DFT results

At the DFT (PBEsol) level, HfNbSi4C6 [#8] shows a V/N of 11.7 Å³/atom.